Simulation summary

When ordered Mg0.5Zn2.5Pd [C2/m] is calculated with BEEF-vdW, the theoretical band gap is 0.00 eV.
We ran HISS on a (001)-oriented surface of Cu7GaAl4 [P-1] (12.6 Å slab) and found that its theoretical band gap is 0.00 eV.